{"compound": "4H-SiC(000-1), with one H on each top C atom", "system": "etch step (*Si)CH3 + H(g) → *Si• + CH4(g) (H• breaking the last C-Si back bond, from the C side; once the site has reacted with 2 H2), 0.98 nm² cell", "method": "RPBE//r2SCAN+rVV10", "remark": "r2SCAN+rVV10 missed its lab check on barriers; a lower path may exist; on the hexagonally stacked one of this polytype's two terraces; semilocal DFT tends to lower or remove radicals' barriers", "forward barrier from the adsorbed state [eV]": 0.16, "ΔE‡ measured from the separated reactants [eV]": 0.22, "overall Ea (max. rise from any state to a later one, incl. desorption) [eV]": 0.22}
{"compound": "clean rhodium (111) surface", "system": "reaction SiCl4 → SiCl3* + Cl* (dissociative adsorption), lateral cell area of 0.99 nm²", "method": "rev-vdW-DF2//r2SCAN+rVV10", "remark": "r2SCAN+rVV10 missed its lab check on barriers; its electronic state is in doubt; r2SCAN+rVV10's magnetism here may be an artefact", "Ea (relative to the adsorbed state) [eV]": 0.30, "apparent barrier referenced to separated reactants [eV]": -0.21, "activation energy of the reverse reaction [eV]": 2.02, "overall kinetic barrier (largest cumulative energy climb between any state and a later one) [eV]": 0.30}
{"compound": "clean (001) facet of β-Mo2N", "system": "etch step *Mo + *NH2 + HF(g) → *Mo-F + NH3(g) (HF turning NH2 into NH3; once the site has reacted with 2 HF), A = 1.44 nm² per surface cell", "method": "rev-vdW-DF2//r2SCAN+rVV10", "remark": "not checked against measurements; a barrierless path may exist; a higher saddle may lie on the way; its electronic state is in doubt; r2SCAN+rVV10's magnetism here may be an artefact; the surface is metastable, as it has a lower form", "activation energy Ea, referenced to the adsorbed state [eV]": 0.44, "energy of the TS referenced to the separated reactants [eV]": -0.34, "transition-state energy relative to the adsorbed products [eV]": 1.04}
{"compound": "hydroxylated m-HfO2(-111) with 2.3 terminal and 2.3 bridging OH groups per nm²", "system": "reaction O-H* + Cu(hfac)(vtms) → O-Cu(vtms)* + Hhfac (first ligand exchange; vtms = vinyltrimethylsilane), lateral cell area of 1.31 nm²", "method": "r2SCAN+rVV10", "remark": "this method missed its lab check on barriers; a higher saddle may lie on the way; a lower path may exist; other bonds change too", "Ea (relative to the adsorbed state) [eV]": 1.99}
{"compound": "clean InN(000-1)-2×2 with In adatoms", "system": "reaction SiH4(g) → SiH3* + H* (dissociative adsorption; SiH3 goes to the N rest atom and H to the In adatom) at an adatom and the nearest rest atom (bare In and bare N), 1.30 nm² cell", "method": "r2SCAN+rVV10", "remark": "this method missed its lab check on barriers", "Ea (relative to the adsorbed state) [eV]": 0.00, "apparent barrier referenced to separated reactants [eV]": -0.77, "activation energy of the reverse reaction [eV]": 2.50, "overall kinetic barrier (largest cumulative energy climb between any state and a later one) [eV]": 0.00}
{"compound": "α-cristobalite SiO2(101) with 4.9 single silanols per nm²", "system": "etch step (*O)3SiF + H2O(g) → (*O)2SiF(OH) + *OH (H2O breaking the Si-O back bond; biaxially strained by +2%), 1.70 nm² cell", "method": "RPBE//r2SCAN+rVV10", "remark": "r2SCAN+rVV10 missed its lab check on barriers; a higher saddle may lie on the way", "forward barrier from the adsorbed state [eV]": 1.82, "ΔE‡ measured from the separated reactants [eV]": 1.48, "reverse barrier height [eV]": 0.60}
{"compound": "clean GaAs(111)A-2×2", "system": "reaction AsH3(g) → AsH2* + H* (dissociative adsorption; AsH2 goes to the Ga atom and H to the As atom) at two bonded surface atoms (bare Ga and bare As), 1.66 nm² cell", "method": "rev-vdW-DF2//r2SCAN+rVV10", "remark": "r2SCAN+rVV10 missed its lab check on barriers", "Ea (relative to the adsorbed state) [eV]": 1.05, "apparent barrier referenced to separated reactants [eV]": 0.74, "activation energy of the reverse reaction [eV]": 1.03, "overall kinetic barrier (largest cumulative energy climb between any state and a later one) [eV]": 1.05}
{"compound": "Si0.5Ge0.5(100)-(2×1) with its dimer atoms each bearing one F", "system": "etch step F2(g) → F (on a further Ge) + F (on its neighbour Ge and a further Ge), with the surface's Ge-Ge parted (the first reaction of F2 near the Si-Ge back bond of (*Ge)2SiF2; once the site has reacted with 1 F2), near the site: one Ge atom starts bonded to Si at 2.37, Ge at 2.43, Ge at 2.44, Ge at 2.44 Å, 1.22 nm² cell", "method": "RPBE//r2SCAN+rVV10", "remark": "r2SCAN+rVV10 missed its lab check on barriers; another bond may react more easily; one random arrangement of the alloy", "activation energy Ea, referenced to the adsorbed state [eV]": 0.10, "energy of the TS referenced to the separated reactants [eV]": 0.28, "activation energy of the reverse reaction [eV]": 4.07, "overall barrier height, max(Ej − Ei) for state j after state i [eV]": 0.28}